DFT results

* Co5Ni3 (Cmmm), +2.25% uniaxial strain along [100]: MEAM (force field) average volume per atom 11 Å^3/atom